DFT results

| compound | symmetry | case | method | remark | result |
|---|---|---|---|---|---|
| cubic Gd3ScO | Pm-3m, No. 221 | (001) biaxial strain, ε = +1.2% | HSE06 | not the ground state | electronic DOS in a window of about ±0.2 eV centered on the Fermi energy 0.466 states/eV per atom; DOS spin polarization near EF 19.71 %; largest on-site spin moment 7.285 μB; elastic strain energy 2.058 meV atom⁻¹; mean in-plane stress (negative in compression) 1.104 GPa |
| tetragonal LaAg4Al2 | I4/mmm, No. 139 | - | rMS-RPBEl | - | electronic DOS in a window of about ±0.2 eV centered on the Fermi energy 0.406 states/eV per atom |
| orthorhombic La2AuAg3 | Pmm2, No. 25 | - | r2SCAN | - | electronic DOS in a window of about ±0.2 eV centered on the Fermi energy 0.783 states/eV per atom |
| LaIr2Zn2 | I4/mmm | - | HISS+SOC | - | electronic DOS in a window of about ±0.2 eV centered on the Fermi energy 0.331 states/eV per atom |
| tetragonal Ba2As | I4/mmm, No. 139 | (100) biaxial strain, ε = +3% | MS-B86bl | - | electronic DOS in a window of about ±0.2 eV centered on the Fermi energy 0.522 states/eV per atom |
| hexagonal WSnS2Se2 | P-6m2, No. 187 | - | MS2 | - | electronic DOS in a window of about ±0.2 eV centered on the Fermi energy 0.276 states/eV per atom |
| Mg4Cu3Ga | P4/mmm | on the lattice of Mg4Au3Ga | r2SCAN | doubtful | electronic DOS in a window of about ±0.2 eV centered on the Fermi energy 0.319 states/eV per atom |
| NbMoSeTe3 | P3m1 | +3% biaxial strain in the (0001) plane, other dimensions held | r2SCAN+rVV10 | doubtful: two programs disagree under rVV10 | electronic DOS in a window of about ±0.2 eV centered on the Fermi energy 0.274 states/eV per atom |